Simulation summary

When defect chalcopyrite mercury gallium telluride (I-4) is calculated with r2SCAN+rVV10, the total magnetic moment per atom is 0.00 μ_B/atom.